HfCp2Me2 adsorbed on Ru(0001), with a quarter layer of O in hcp hollows (2×2) (undissociated, 0.99 molecules/nm²) was studied in r2SCAN+rVV10 (remark: at best metastable, as a reacted form is lower in r2SCAN+rVV10), where its shortest bond from adsorbate C to surface Ru equals 2.15 Å, its largest Hf-C bond length change upon adsorption equals 0.107 Å and its largest C-H bond length change upon adsorption equals 0.017 Å.